Calculated properties

crystal & case & functional & remark & ionization energy [eV] \\
\hline
SnS2 & sheet & HSE06@PBE & - & 7.37 \\
TlGaS$_2$ & isolated sheet & PBEsol+D3(BJ) & doubtful & 5.79 \\